1. isolated Mo⁰–Ag⁰ atom pair, lowest state identified, atoms colliding head-on, vs. initial relative kinetic energy: scalar-relativistic LDA (remark: not checked against measurements) closest-approach distance at 1000 eV 0.691 Å, closest-approach distance at 3000 eV 0.4905 Å
2. 3C-SiC (space group F-43m), Se on C's site, charge +2, no free-carrier scattering: r2SCAN + T-matrix and Boltzmann transport (remark: this method missed its lab check on dopants that give free carriers; the defect's scattering is probably a little low; may not be converged in the phonon mesh; rough, as it's largely extrapolated to long waves) lattice thermal conductivity κ_L (300 K, 1e21 defects/cm³) 84.5 W/(m K)